B at the Σ7 (321)[-111] symmetric tilt grain boundary in bcc W, 1.06 solute atoms per nm²
functional: RPBE
remark: the same calculation in r2SCAN missed its lab check
impurity segregation energy at its preferred segregation site, relative to its preferred site in bulk tungsten (negative if bound): -3.22 eV